First-principles data

Formula, Case, Functional, Remark, "C 1s binding energy (referenced to the vacuum level of the adsorbate-free surface, calibrated to one measured line) [eV]"
α-cristobalite SiO2(101) with 2.4 OSiMe3 and 2.4 OH per nm², "surface C atom (bonded to 3 H, and to C of the adsorbate; 2.0 Å above the adsorbate-free surface's top heavy atom) beside reacted NiCp2 (turned into C11H13Ni (with CH3 from the slab, on Si)), coverage 0.61 per nm²", HSE06 ΔSCF on r2SCAN+rVV10 geometries, "its lab check passed, but had no case like this; one of several forms of this termination; other products may be lower", 289.46
"hydroxylated monoclinic HfO2(-111) surface (2.3 terminal OH/nm², 2.3 bridging OH/nm²)", "C atom (in C6H14O2Ti; bonded to 3 H and C; 3.6 Å above the adsorbate-free surface's top heavy atom; one of 2 alike) of the adsorbed product of the step O-H* + O-Ti(OiPr)3* → (O)2Ti(OiPr)2* + iPrOH (earlier: Ti(OiPr)4 binds at O-H and loses OiPr as iPrOH), adsorbate coverage of 0.76 per nm²", r2SCAN ΔSCF on r2SCAN+rVV10 geometries, "its lab check passed, but had no case like this; the product may have lower forms", 290.00